Calculated properties

cubic perovskite rubidium cadmium fluoride by r2SCAN meta-GGA → energy separation ΔE to the next valence band 0.00 eV
Ba3SrZn2W2O12 (No. 160) by r2SCAN meta-GGA → energy separation ΔE to the next valence band 0.00 eV
C9H9NO3S (No. 2) by r2SCAN+rVV10 → energy separation ΔE to the next valence band 0.00 eV
CsBiCdBr6 (No. 149) by r2SCAN+rVV10 → energy separation ΔE to the next valence band 0.20 eV
SbS8Cl3 (No. 2) by r2SCAN+rVV10 → energy separation ΔE to the next valence band 0.29 eV
marcasite-type osmium diphosphide by r2SCAN meta-GGA → energy separation ΔE to the next valence band 0.00 eV
PrVO4 (praseodymium orthovanadate) (No. 14) by r2SCAN meta-GGA → energy separation ΔE to the next valence band 0.00 eV
NbRuCuSn (No. 216) by r2SCAN meta-GGA → energy separation ΔE to the next valence band 0.00 eV
C16H26Cl4N2O8Pt (No. 2) by r2SCAN+rVV10 → energy separation ΔE to the next valence band 0.04 eV
C26H10F2N4Se2 (P-1) by r2SCAN+rVV10 → energy separation ΔE to the next valence band 0.42 eV
La2Ag2O2SeS (No. 99) by r2SCAN meta-GGA → energy separation ΔE to the next valence band 0.00 eV
MgSnF6 (magnesium hexafluorostannate) (No. 225) by r2SCAN meta-GGA → energy separation ΔE to the next valence band 0.00 eV
RbTbIn2I6 (R3) by r2SCAN+rVV10 → energy separation ΔE to the next valence band 0.70 eV
C4H17B11 (No. 11) by r2SCAN+rVV10 → energy separation ΔE to the next valence band 0.14 eV
LiY3SiS7 (P63) by r2SCAN meta-GGA → energy separation ΔE to the next valence band 0.00 eV
Ba2WS5 (I4mm) by r2SCAN+rVV10 → energy separation ΔE to the next valence band 0.44 eV
NaTl2Sc3F12 (R-3m) by r2SCAN meta-GGA → energy separation ΔE to the next valence band 0.02 eV
Tl2Au4S3 (Pmmn) by r2SCAN meta-GGA → energy separation ΔE to the next valence band 0.07 eV
Ba2Ca(BO3)2 (C2/m) by r2SCAN meta-GGA → energy separation ΔE to the next valence band 0.00 eV
Na3Sc3ZrSe8 (No. 166) by r2SCAN meta-GGA → energy separation ΔE to the next valence band 0.00 eV
Ca2As2O7 (calcium pyroarsenate) (No. 2) by r2SCAN meta-GGA → energy separation ΔE to the next valence band 0.10 eV
C7H5AgN2 (No. 14) by r2SCAN+rVV10 → energy separation ΔE to the next valence band 0.00 eV
TlCl (thallium chloride) (No. 221) by r2SCAN+rVV10 → energy separation ΔE to the next valence band 1.23 eV
CsAg3Cd4F12 (No. 204) by r2SCAN meta-GGA → energy separation ΔE to the next valence band 0.00 eV